Ru$_{3}$Co$_{2}$Ag$_{5}$ (R$\bar{3}$m, No. 166) by GGA-PBEsol -> net magnetic moment 0.55 μB/atom
Cs2TeO2F4 (I4/mmm) by LDA (remark: doubtful: it includes the strain energy of another functional's geometry) -> formation energy -2.32 eV/atom
Ru3Co4Sn2 (P-3m1) by r²SCAN (remark: not the ground state) -> density of states within about 0.2 eV of the Fermi level 1.009 states/eV per atom, spin polarisation near the Fermi level -26.16 %, largest spin moment on one atom 1.822 μB
MnCu$_{4}$Hg$_{5}$ (P4/mmm, No. 123), under biaxial strain of +2.4% in the (001) plane by vdW-DF2 -> net magnetic moment 0.38 μB/atom
Ba2SnBi2 (Cmc21) by PET-OMat-S (machine-learned potential) -> bulk modulus 23 GPa
PtCo$_{2}$PdNi$_{4}$ (P$\bar{4}$m2, No. 115) by r²SCAN -> formation energy -0.03 eV/atom
BeZnSnGeP4 (Ama2) by PET-MAD-S 1.6 (machine-learned potential) -> transverse speed of sound in a polycrystal 3.424 km/s, elastic Debye temperature 415.7 K
V$_{6}$NiSi (Pm$\bar{3}$, No. 200) by WC -> calculated band gap 0.00 eV
CaSnTeO$_{6}$ (P312, No. 149) by HSE06 -> volume 13.5 Å³/atom
Hf$_{3}$Ta$_{5}$N$_{8}$ (Amm2, No. 38) by r²SCAN -> density 14.73 g/cm³, mean distance to the nearest neighbour 2.214 Å, lattice constant a 5.549 Å, lattice constant b 6.033 Å, lattice constant c 10.45 Å, mean distance from the Hf site to its 6 nearest neighbours 2.236 Å
Zr5Au3 (P4/mmm) by GGA-PBEsol -> bulk modulus 136 GPa
Pb$_{4}$HgSeTe$_{4}$ (I4/mmm, No. 139) by GFN1-xTB (tight binding) -> bulk modulus 89 GPa
Co5Al (P-62m), +1% biaxial strain in the (0001) plane by GGA-PBEsol -> strain normal to the (0001) plane -0.595 %
Fe2CrMn (Fm-3m) by PBEsol+SOC (remark: doubtful) -> density of states within about 0.2 eV of the Fermi level 1.047 states/eV per atom, largest spin moment on one atom 2.465 μB, largest orbital moment on one atom, in size 0.044 μB
Hf2VS4Te2 (P3m1) by r2SCAN+D3(BJ) -> volume 23.5 Å³/atom
ScAsO4 (P21/c) by LDA -> calculated band gap 1.94 eV
FeCo$_{2}$In (P4/mmm, No. 123) by RPA@PBEsol (remark: doubtful: it includes the strain energy of another functional's geometry) -> formation energy 0.09 eV/atom
NiPtGe$_{4}$ (P2$_{1}$2$_{1}$2, No. 18) by HSE06 -> calculated band gap 0.00 eV
ordered Ga$_{0.6}$Al$_{0.4}$P$_{0.4}$Sb$_{0.6}$ (I$\bar{4}$m2, No. 119), +1.5% shear deformation between [110] and [001] by r²SCAN -> energy relative to the unstrained cell 0.866 meV/atom, shear stress 0.736 GPa
C$_{10}$H$_{8}$N$_{2}$Se$_{2}$ (P2$_{1}$/c, No. 14) by HSE06+D3(BJ) -> calculated smallest direct gap 3.397 eV
CsTcI$_{6}$ (R$\bar{3}$m, No. 166) by TM (remark: doubtful: it includes the strain energy of another functional's geometry) -> formation energy -0.55 eV/atom
CaMg5As4 (P-3m1), +1% biaxial strain in the (0001) plane by HSE06 -> strain normal to the (0001) plane -0.569 %
C13H10N4O5 (C2), at 1 GPa by HSE06+D3(BJ) (remark: doubtful) -> hole mass (harmonic mean over directions) 2.812 m_e
Mn2S3 (R-3c), at 4.5 GPa by LDA -> net magnetic moment 0.00 μB/atom
V$_{4}$C$_{3}$O (R$\bar{3}$m, No. 166) by r²SCAN -> volume 9.0 Å³/atom
TiPt$_{2}$Al$_{4}$ (R$\bar{3}$m, No. 166), under biaxial strain of +0.75% in the (11$\bar{2}$0) plane by GGA-PBEsol -> volume 15.7 Å³/atom
Zr3TiTe8 (R-3m), at 1 GPa by rev-vdW-DF2 -> volume 29.2 Å³/atom
Sr$_{4}$CrFeO$_{6}$ (C2/m, No. 12), +1.6% [001] uniaxial strain by LDA -> net magnetic moment 0.00 μB/atom
Mn$_{2}$CrSi (I4/mmm, No. 139) by r²SCAN (remark: doubtful: it relaxed to a cell whose proportions differ from the given one's by over 8%) -> formation energy -0.14 eV/atom
FeCo2Pd (P4/mmm) by GGA-PBEsol -> formation energy 0.04 eV/atom
Fe$_{3}$B$_{2}$ (P4/mbm, No. 127), P = 6 GPa by LDA (VWN) -> calculated band gap 0.00 eV
Ca$_{3}$YNP$_{2}$ (Immm, No. 71) by optPBE-vdW -> volume 22.4 Å³/atom